Calculations on the (10-10) surface plane of PdNiGe [P-62m] (slab thickness = 21.5 Å) with DFT (r2SCAN) yield a γ_surf of 1.6 J/m^2.
With hybrid DFT (HSE06), we obtain for the (10-10) surface plane of Mg2Rh [P-62m] (slab thickness = 19.4 Å) (remark: doubtful: it includes the strain energy of another functional's geometry) a γ_surf of 1.2 J/m^2.
Calculations on the (10-10) surface plane of UHg2 [P6/mmm] (slab thickness = 17.6 Å) with WC (remark: doubtful: it includes the strain energy of another functional's geometry) yield a γ_surf of 1.1 J/m^2.
Calculations on the (100) surface of Ga5PAs2Sb2 [I-4m2] (4.1 Å film) with optB88-vdW (remark: doubtful: it includes the strain energy of another functional's geometry) yield a γ_surf of 0.5 J/m^2.
With DFT (PBEsol), we obtain for the (100) surface plane of ordered MgS0.5Se0.5 [Pmmn] (slab thickness = 5.6 Å) a γ_surf of 1.0 J/m^2.
With hybrid DFT (HSE06), we obtain for the (100) surface plane of ZrFe4Si2 [P4_2/mnm] (slab thickness = 10.3 Å) (remark: doubtful: it includes the strain energy of another functional's geometry) a γ_surf of 2.2 J/m^2.
With MACE-MPA-0 (machine-learned potential), we obtain for the (100) surface of Ag2Cu7 [C2/m] (15.6 Å film) a γ_surf of 1.2 J/m^2.
Calculations on the (100) surface plane of NpAsTe [P4/nmm] (slab thickness = 10.1 Å) with DFT (PBEsol) yield a γ_surf of 1.1 J/m^2.
With DFT (PBEsol), we obtain for the (110) surface plane of NbO-type tungsten mononitride (slab thickness = 9.6 Å) a γ_surf of 3.7 J/m^2.
With HISS, we obtain for the (110) surface of Sc3CuO [Cmcm] (6.3 Å film) (remark: doubtful: it includes the strain energy of another functional's geometry) a γ_surf of 1.5 J/m^2.
Calculations on the (11-20) surface plane of Zr2Ti2CN3 [R3m] (slab thickness = 6.3 Å) with DFT (r2SCAN) (remark: doubtful: it includes the strain energy of another functional's geometry) yield a γ_surf of 3.0 J/m^2.
Calculations on the (100) surface of KH2NiPO5 [Pmn21] (8.3 Å film) with DFT (PBEsol) yield a γ_surf of 0.5 J/m^2.
Calculations on the (100) surface of Sr2CuCrO3S [P4/nmm] (5.8 Å film) with hybrid DFT (HSE06) yield a γ_surf of 1.0 J/m^2.
Calculations on the (100) surface plane of Ti2Ru [I4/mmm] (slab thickness = 4.6 Å) with PET-OMat-S (machine-learned potential) yield a γ_surf of 2.5 J/m^2.
Calculations on the (101) surface plane of MoCr4 [I4/m] (slab thickness = 10.6 Å) with DFT (PBEsol) yield a γ_surf of 3.6 J/m^2.
With hybrid DFT (HSE06), we obtain for the (010) surface of Au3Sb2 [Pbam] (12.6 Å film) (remark: doubtful: it includes the strain energy of another functional's geometry) a γ_surf of 0.4 J/m^2.
With PBEsol+U, we obtain for the (100) surface of AmOCl [P4/nmm] (9.9 Å film) (remark: doubtful: it includes the strain energy of another functional's geometry) a γ_surf of 0.8 J/m^2.
Calculations on the (010) surface plane of Sr6GeN2 [C2/m] (slab thickness = 7.9 Å) with PET-OMAD-S (machine-learned potential) yield a γ_surf of 0.3 J/m^2.
With rev-vdW-DF2, we obtain for the (001) surface plane of Nb2Pt3 [Immm] (slab thickness = 14.2 Å) (remark: doubtful: it includes the strain energy of another functional's geometry) a γ_surf of 2.8 J/m^2.
With SevenNet-l3i5 (machine-learned potential), we obtain for the (001) surface plane of Ca2GeS4 [Fddd] (slab thickness = 11.3 Å) a γ_surf of 0.4 J/m^2.
Calculations on the (10-10) surface of Ti2Cu3Si [P63/mmc] (4.2 Å film) with DFT (PBEsol) yield a γ_surf of 2.2 J/m^2.
With PET-OMAD-S (machine-learned potential), we obtain for the (11-20) surface plane of BeZn2SeTe2 [P3m1] (slab thickness = 4.1 Å) a γ_surf of 0.3 J/m^2.
Calculations on the (001) surface of Sr4Ag [I4/m] (4.0 Å film) with rev-vdW-DF2 (remark: doubtful: it includes the strain energy of another functional's geometry) yield a γ_surf of 0.5 J/m^2.
With HSEsol+SOC, we obtain for the (11-20) surface plane of La2RhSe [R-3m] (slab thickness = 6.2 Å) (remark: doubtful: it includes the strain energy of another functional's geometry) a γ_surf of 1.1 J/m^2.
With DFT (PBEsol), we obtain for the (010) surface of TiMo8 [C2/m] (4.4 Å film) a γ_surf of 3.0 J/m^2.
With MACE-MPA-0 (machine-learned potential), we obtain for the (11-20) surface plane of Pt3Ni5 [R3m] (slab thickness = 4.0 Å) a γ_surf of 2.0 J/m^2.
Calculations on the (001) surface of Zr6NO2 [Pnnm] (19.4 Å film) with vdW-DF2 (remark: doubtful: it includes the strain energy of another functional's geometry) yield a γ_surf of 1.5 J/m^2.
Calculations on the (100) surface of CaBiO2I [I4mm] (9.9 Å film) with hybrid DFT (HSE06) yield a γ_surf of 0.7 J/m^2.
With MACE-MPA-0 (machine-learned potential), we obtain for the (100) surface plane of WRhPtNi [I-4m2] (slab thickness = 5.7 Å) a γ_surf of 2.5 J/m^2.
With DFT (PBEsol), we obtain for the (110) surface of Sc8FeCu2 [C2/m] (13.4 Å film) a γ_surf of 1.5 J/m^2.
Calculations on the (100) surface plane of ordered Cs0.5Rb0.5HCl2 [I422] (slab thickness = 7.2 Å) with SG4 (remark: doubtful: it includes the strain energy of another functional's geometry) yield a γ_surf of 0.1 J/m^2.
Calculations on the (0001) surface plane of MgAg3Zn3 [P6_3/m] (slab thickness = 9.0 Å) with r2SCAN+D4 yield a γ_surf of 1.1 J/m^2.